First-principles data

r²SCAN+U predicts that MoCsP2O7 in P2_1/c, monoclinic has a net magnetization of 0.00 μB per atom.
r2SCAN gives PuNa6O6 in R-3, rhombohedral a net magnetization of 0.15 μB per atom.
r²SCAN+U predicts that CoK2Cl2F4 in C2/m, monoclinic has a net magnetization of 0.00 μB per atom.
r²SCAN+U gives CoZn2O4 in P4_122, tetragonal a net magnetization of 0.00 μB per atom.
r2SCAN predicts that Sn2GaSr8 in C2/m, monoclinic has a net magnetization of 0.00 μB per atom.
r2SCAN gives Co4LaCaGe4 in P4/mmm, tetragonal a net magnetization of 0.00 μB per atom.
r2SCAN predicts that CaCe2PuN4 in Imma has a net magnetization of 0.74 μB per atom.
r2SCAN predicts that Zn6Cu3Mn in P2_1/m, monoclinic has a net magnetization of 0.00 μB per atom.